With DFT (LDA), we obtain for polar orthorhombic (Pca21) ZrO2 with Ba on 3.12% of the cation sites and compensating vacancies on 1.56% of the O sites ((001) film at -2% biaxial strain, one quasi-random Zr31BaO63 cell, uniform polarization reversal with the polar and spacer layers swapping roles) (remark: the same calculation in r2SCAN+rVV10 missed its lab check; real films switch at far lower fields) an E$_{c}$ (intrinsic, max. path slope, forward) of 9.6 MV/cm and a theoretical intrinsic coercivity from the steepest slope of the polarization-reversal path, backward of 6.7 MV/cm.
Calculations on polar o-ZrO$_{2}$ with 6.25% of the cations replaced by Y and 1.56% of the O sites left vacant as compensation ((001) film at +2% biaxial strain, one quasi-random Zr30Y2O63 cell, uniform polarization reversal with the polar and spacer layers swapping roles) with DFT-PBEsol (remark: the same calculation in r2SCAN+rVV10 missed its lab check; real films switch at far lower fields) yield an E$_{c}$ (intrinsic, max. path slope, forward) of 22.2 MV/cm and a theoretical intrinsic coercivity from the steepest slope of the polarization-reversal path, backward of 25.1 MV/cm.
Calculations on wurtzite AlN with Mg on 25% of the cation sites and Ta on 12.5% of the cation sites ((0001) film at 0% biaxial strain, one quasi-random Al30Mg12Ta6N48 cell, uniform polarization reversal through the layered hexagonal structure) with DFT (r2SCAN) (remark: the same calculation in r2SCAN+rVV10 missed its lab check; real films switch at far lower fields) yield an E$_{c}$ (intrinsic, max. path slope, forward) of 22.9 MV/cm and a theoretical intrinsic coercivity from the steepest slope of the polarization-reversal path, backward of 21.5 MV/cm.
Calculations on polar orthorhombic (Pca21) Hf0.5Zr0.5O2 with Ge on 6.25% of the cation sites ((001) film at -3% biaxial strain, one quasi-random Hf15Zr15Ge2O64 cell, uniform polarization reversal with oxygen crossing the cation planes, through Pbcm) with DFT-PBEsol (remark: the same calculation in r2SCAN+rVV10 missed its lab check; real films switch at far lower fields) yield an E$_{c}$ (intrinsic, max. path slope, forward) of 12.5 MV/cm and a theoretical intrinsic coercivity from the steepest slope of the polarization-reversal path, backward of 12.7 MV/cm.
With DFT-PBEsol, we obtain for polar orthorhombic HfO$_{2}$ (space group Pca2_1) with 3.12% of the cations replaced by La and 1.56% of the anions replaced by F (stress-free, one quasi-random Hf31LaO63F cell, uniform polarization reversal through the tetragonal structure) (remark: the same calculation in r2SCAN+rVV10 missed its lab check; the tetragonal structure is distorted; real films switch at far lower fields) an E$_{c}$ (intrinsic, max. path slope, forward) of 20.8 MV/cm and a theoretical intrinsic coercivity from the steepest slope of the polarization-reversal path, backward of 19.3 MV/cm.
With DFT (r2SCAN), we obtain for HfO$_{2}$ in the polar orthorhombic Pca2_1 structure with La replacing 6.25% and Gd replacing 6.25% of the cations, charge-balanced by vacancies on 3.12% of the O sites (stress-free, one quasi-random Hf28La2Gd2O62 cell, uniform polarization reversal through the tetragonal structure) (remark: the same calculation in r2SCAN+rVV10 missed its lab check; includes an atom's hop to another site; real films switch at far lower fields) an E$_{c}$ (intrinsic, max. path slope, forward) of 10.0 MV/cm and a theoretical intrinsic coercivity from the steepest slope of the polarization-reversal path, backward of 9.7 MV/cm.
With DFT (r2SCAN), we obtain for Ti-doped polar orthorhombic Hf$_{0.5}$Zr$_{0.5}$O$_{2}$ (Pca2₁) with Ti on 3.12% of cation sites (stress-free, one quasi-random Zr16Hf15TiO64 cell, uniform polarization reversal with the polar and spacer layers swapping roles) (remark: the same calculation in r2SCAN+rVV10 missed its lab check; another path to the same state is lower; real films switch at far lower fields) an E$_{c}$ (intrinsic, max. path slope, forward) of 12.7 MV/cm and a theoretical intrinsic coercivity from the steepest slope of the polarization-reversal path, backward of 12.5 MV/cm.
With DFT-PBEsol, we obtain for polar orthorhombic (Pca21) Hf0.5Zr0.5O2 with Mg on 3.12% of the cation sites and compensating vacancies on 1.56% of the O sites ((001) film at -1% biaxial strain, one quasi-random Zr16Hf15MgO63 cell, uniform polarization reversal through the tetragonal structure) (remark: the same calculation in r2SCAN+rVV10 missed its lab check; real films switch at far lower fields) an E$_{c}$ (intrinsic, max. path slope, forward) of 10.9 MV/cm and a theoretical intrinsic coercivity from the steepest slope of the polarization-reversal path, backward of 10.0 MV/cm.
With DFT (r2SCAN), we obtain for polar orthorhombic (Pca21) HfO2 with Si on 6.25% of the cation sites and uncompensated vacancies on 1.56% of the O sites (stress-free, one quasi-random Hf30Si2O63 cell, uniform polarization reversal through the tetragonal structure) (remark: the same calculation in r2SCAN+rVV10 missed its lab check; the tetragonal structure is distorted; real films switch at far lower fields) an E$_{c}$ (intrinsic, max. path slope, forward) of 12.3 MV/cm and a theoretical intrinsic coercivity from the steepest slope of the polarization-reversal path, backward of 25.4 MV/cm.
Calculations on Pca2₁ HfO$_{2}$ ((111) film at 0% biaxial strain, uniform polarization reversal with oxygen crossing the cation planes, through Pbcm) with DFT-PBEsol (remark: the same calculation in r2SCAN+rVV10 missed its lab check; real films switch at far lower fields) yield an E$_{c}$ (intrinsic, max. path slope, forward) of 18.1 MV/cm and a theoretical intrinsic coercivity from the steepest slope of the polarization-reversal path, backward of 18.1 MV/cm.
With DFT (LDA), we obtain for Ti-doped polar orthorhombic ZrO$_{2}$ (Pca2₁) with Ti on 6.25% of cation sites ((001) film at -3% biaxial strain, one quasi-random Zr30Ti2O64 cell, uniform polarization reversal with oxygen crossing the cation planes, through Pbcm) (remark: the same calculation in r2SCAN+rVV10 missed its lab check; real films switch at far lower fields) an E$_{c}$ (intrinsic, max. path slope, forward) of 14.6 MV/cm and a theoretical intrinsic coercivity from the steepest slope of the polarization-reversal path, backward of 15.0 MV/cm.
With DFT (LDA), we obtain for Yb-doped wurtzite GaN with Yb on 16.7% of cation sites (stress-free, one quasi-random Ga40Yb8N48 cell, uniform polarization reversal through the layered hexagonal structure) (remark: the same calculation in r2SCAN+rVV10 missed its lab check; real films switch at far lower fields) an E$_{c}$ (intrinsic, max. path slope, forward) of 30.3 MV/cm and a theoretical intrinsic coercivity from the steepest slope of the polarization-reversal path, backward of 30.2 MV/cm.
With DFT (r2SCAN), we obtain for Y- and Nb-codoped o-Hf$_{0.5}$Zr$_{0.5}$O$_{2}$ (Pca2₁), Y at 12.5% and Nb at 12.5% of the cation sublattice (stress-free, one quasi-random Hf12Zr12Y4Nb4O64 cell, uniform polarization reversal with oxygen crossing the cation planes, through Pbcm) (remark: the same calculation in r2SCAN+rVV10 missed its lab check; real films switch at far lower fields) an E$_{c}$ (intrinsic, max. path slope, forward) of 15.4 MV/cm and a theoretical intrinsic coercivity from the steepest slope of the polarization-reversal path, backward of 15.6 MV/cm.
With r2SCAN+rVV10, we obtain for Y- and Ta-codoped o-HfO$_{2}$ (Pca2₁), Y at 12.5% and Ta at 12.5% of the cation sublattice (stress-free, one quasi-random Hf24Y4Ta4O64 cell, uniform polarization reversal with the polar and spacer layers swapping roles) (remark: this method missed its lab check; another path to the same state is lower; real films switch at far lower fields) an E$_{c}$ (intrinsic, max. path slope, forward) of 12.8 MV/cm and a theoretical intrinsic coercivity from the steepest slope of the polarization-reversal path, backward of 12.8 MV/cm.
Calculations on polar orthorhombic (Pca21) ZrO2 with Ce on 6.25% of the cation sites ((111) film at 0% biaxial strain, one quasi-random Zr30Ce2O64 cell, uniform polarization reversal with the polar and spacer layers swapping roles) with DFT-PBEsol (remark: the same calculation in r2SCAN+rVV10 missed its lab check; real films switch at far lower fields) yield an E$_{c}$ (intrinsic, max. path slope, forward) of 8.6 MV/cm and a theoretical intrinsic coercivity from the steepest slope of the polarization-reversal path, backward of 8.6 MV/cm.
With r2SCAN+rVV10, we obtain for (Mg, Hf)-codoped w-AlN with Mg on 8.33% and Hf on 8.33% of cation sites (stress-free, one quasi-random Al40Mg4Hf4N48 cell, uniform polarization reversal through the layered hexagonal structure) (remark: this method missed its lab check; real films switch at far lower fields) an E$_{c}$ (intrinsic, max. path slope, forward) of 21.5 MV/cm and a theoretical intrinsic coercivity from the steepest slope of the polarization-reversal path, backward of 20.4 MV/cm.